Computed values

According to PBEsol, MnRuNiAl in F-43m has a magnetic moment per atom of 0.99 μ_B/atom. According to PBEsol, MoV in Cmm2, orthorhombic (on the lattice of NbMo) has an electron-phonon resistivity at 300 K of 17.7 μΩ cm. According to PBEsol, Hf2InN in P63/mmc has a K_0 of 157 GPa. At the PBEsol level, PdTa2Si2 in Immm, orthorhombic shows a computed bandgap energy of 0.00 eV. At the PBEsol level, NaScF4 in P4/mmm, tetragonal shows a K_0 of 84 GPa. At the LDA level, TiLa2MgO6 in C2/m, monoclinic (+1.2% uniaxial strain along [001]) shows a computed minimum direct band gap of 3.211 eV. According to LDA, Al4CdAs4S in R3m, rhombohedral (+1.5% biaxial strain in the (0001) plane) has a computed bandgap energy of 1.45 eV. According to PET-OMat-S (machine-learned potential), Mo4CuGa in I422 has a stiffness matrix element C44 of 78.62 GPa, a Poisson's ratio (Voigt–Reuss–Hill average) of 0.363, a longitudinal wave velocity of the polycrystalline aggregate of 5.216 km s⁻¹, a polycrystalline transverse sound velocity of 2.417 km s⁻¹ and a θ_D^el of 327.2 K. At the PBEsol level, MoTaC2 in P63/mmc (on the lattice of MoVC2) shows a phonon resistivity ρ_ph perpendicular to c at T = 300 K of 17.03 μΩ cm, a phonon resistivity ρ_ph parallel to c at T = 300 K of 38.19 μΩ cm, an electron-phonon coupling parameter of 0.585 and a mean free path of electrons at 300 K of 4.426 nm. At the PET-OMAD-S (machine-learned potential) level, NaRb2P in P6_3/mmc, hexagonal (+1.5% biaxial strain in the (0001) plane) (remark: without LO-TO splitting) shows an ω_max(Γ) of 172 cm-1. At the HSE03 level, Ru2PtNi in Cmmm shows a V/N of 13.2 Å³/atom. According to PBE0-1/3, ZrS2Br2 in C2/m, monoclinic (+1% biaxial strain in the (001) plane) has a computed bandgap energy of 3.69 eV. According to AM05, InTl2YCl6 in R3, rhombohedral has an effective mass of electrons of 1.02 m0. At the PBEsol+DMFT level, Pb2MnTeO6 in Fm-3m (on the lattice of Ba2MnTeO6) shows a computed bandgap energy of 2.48 eV. At the MACE-MPA-0 (machine-learned potential) level, VBaF6 in R-3m, rhombohedral shows a V/N of 15.2 Å³/atom. According to r²SCAN, Mg3Pb3Se5Te in P3m1, trigonal (on the lattice of Cd3Mg3Se5Te) has a computed bandgap energy of 0.98 eV.